Computed values

clean NiAl(110) surface, Cl atom (bonded to Mo) of intact adsorbed MoCl5, θ = 1.08 nm⁻²
functional: r2SCAN ΔSCF on r2SCAN+rVV10 geometries
remark: its lab check passed, but had no case like this; may be in another magnetic state; a charge-transfer final state, so the main line may lie higher
binding energy Eb of the chlorine 2p3/2 level with respect to the Fermi energy after calibration to one experimental line: 196.17 eV

slab model of the tetragonal HfO₂ (110) surface (P42/nmc, free-standing, 6 cation layers), Miller indices referred to a 3.6 × 3.6 × 5.2 Å cell, 1 HCl adsorbed per 26 Å² surface cell on each side
functional: r2SCAN+rVV10
remark: not checked against measurements; the film left that phase as it relaxed, and what it became depends on the search; sensitive to the arrangement of H; the k-mesh can miss a band edge
ionization energy averaged over both surfaces: 7.71 eV
EA (average of both surfaces): 3.57 eV
calculated band-gap energy (counting any surface states): 4.1 eV

pristine Mo(110), surface Mo atom (bonded to 10 Mo, and to N of the adsorbate; 0.2 Å above the adsorbate-free surface's top heavy atom; one of 2 alike) beside intact adsorbed Hf(NMe2)4, θ = 0.89 nm⁻²
functional: PBEsol ΔSCF on r2SCAN+rVV10 geometries
remark: its lab check passed, but had no case like this
binding energy Eb of the molybdenum 3d5/2 level with respect to the Fermi energy after calibration to one experimental line: 227.81 eV
Mo 3d5/2 chemical shift referenced to the substrate's own Mo 3d5/2 line: -0.09 eV

Bi substituting for S in free-standing monolayer 2H-WS₂
functional: DFT-HSE06
remark: such values missed their lab check
acceptor ionization energy (0/-1): 1.06 eV
E_CBM - E(0/-1): 1.30 eV
ε(0/-1) vs. vacuum: -5.05 eV

pristine Cu(100), surface Cu atom (bonded to 8 Cu, and to C of the adsorbate; 0.1 Å above the adsorbate-free surface's top heavy atom) beside intact adsorbed pyridine, θ = 0.99 nm⁻²
functional: PBEsol ΔSCF on r2SCAN+rVV10 geometries
remark: its lab check passed, but had no case like this
binding energy Eb of the copper 2p3/2 level with respect to the Fermi energy after calibration to one experimental line: 932.77 eV
Cu 2p3/2 chemical shift referenced to the substrate's own Cu 2p3/2 line: -0.04 eV

NH₂/NH-terminated β-Si₃N₄(0001) (6.0 NH₂ nm⁻², 6.0 NH nm⁻²), band of the skeletal bend at N bonded to two C and Hf (mixed with the skeletal bend at Hf bonded to five N; 3 modes per cell) at the reacting site after the step N-H* + Hf(NEtMe)4 → N-Hf(NEtMe)3* + HNEtMe, 1.5 nm² per periodic cell
functional: DFT-PBEsol
remark: not checked against measurements; the product may have lower forms; rough, from few k-points
infrared intensity per cell, sum of the two in-plane polarizations: 140 km/mol

ScF3(100) at its fivefold site, reaction Sc(acac)* + F* + Hacac(g) → Sc(acac)2* + HF(g) at a top Sc atom (originally bonded to 5 F), 1.62 nm² cell
functional: rev-vdW-DF2//r2SCAN+rVV10
remark: not checked against measurements; a state may be metastable; crowded by its periodic images
energy change on ligand uptake: 0.57 eV

CH₃C(C)CH* → CH₃CC* + CH* on Al-terminated Al₃Ti(110)
functional: r2SCAN+rVV10//rev-vdW-DF2
remark: the same calculation in rev-vdW-DF2 missed its lab check
Ea from the adsorbed reactant: 1.45 eV

Mo5As4 in I4/m, r2SCAN structure
functional: DFT-HSE06
ballistic-limit conductance per cross-sectional area, current crossing the (001) plane: 0.594 ×10¹⁵ S/m²
ballistic-limit conductance per cross-sectional area, current crossing the (100) plane: 0.238 ×10¹⁵ S/m²
ballistic-limit conductance per cross-sectional area, current crossing the (110) plane: 0.233 ×10¹⁵ S/m²
ballistic-limit conductance per cross-sectional area, current crossing the (101) plane: 0.574 ×10¹⁵ S/m²
ballistic-limit conductance per cross-sectional area, current crossing the (111) plane: 0.553 ×10¹⁵ S/m²

amorphous In-Ga-Zn oxide (In:Ga:Zn = 2:3:1), hydroxyl's H at interstitial H (charge +1)
functional: DFT-r2SCAN
remark: such values missed their lab check, which had only other elements; a learned potential made the glass; some sites include a lasting rearrangement of the glass
average absolute value of C_Q(²H) across 8 sites: 0.249 MHz
minimum magnitude of the ²H quadrupolar coupling constant C_Q over 8 sites: 0.192 MHz
²H nuclear quadrupole coupling constant C_Q (absolute value, maximum over 8 sites): 0.279 MHz
1σ variation over 8 sites in the unsigned ²H NMR quadrupolar coupling C_Q: 0.029 MHz

Pd₈Al₂₁ in I4₁/a, #88
functional: rev-vdW-DF2
highest phonon wavenumber, LO-TO splitting not included: 377 cm^-1
zero-point vibrational energy: 0.038 eV atom⁻¹
molar vibrational entropy at 298 K (per mole of formula units): 833.5 J/(mol K)

IGZO in P2/m, #10, O vacancy defect complexed with a N-on-O substitution (v_O–N_O), row-type Ga/Zn arrangement, net charge: +1, defect symmetry: Cs
functional: PBEsol at r2SCAN's lattice
⟨d(N–Ga)⟩ over 2 Ga neighbors of the defect N: 1.879 angstrom